Simulation summary

Task: estimate the r2SCAN result for Cu6GaSi (P-6m2).
Answer: minimum copper–silicon bond distance d_min 2.54 angstrom, closest Cu–Cu contact distance 2.55 angstrom and minimum copper–gallium bond distance d_min 2.55 angstrom

Task: estimate the r2SCAN result for SrMnPdGe2 (I-4m2).
Answer: modulus of rigidity 46.4 GPa, elastic modulus 116 GPa, Poisson's ratio (μ) 0.25, crystal density 6.61 g/cm³, inverse volume compressibility 78.1 GPa and elastic anisotropy (universal index) 0.19